Q: What does r2SCAN meta-GGA give for SmFeB4 (Pbam)?
A: The Curie temperature TC neglecting the 4f magnetic moments is 238 K, the spin stiffness D is 382 meV Å² and the exchange stiffness constant Aex is 4.0 pJ/m.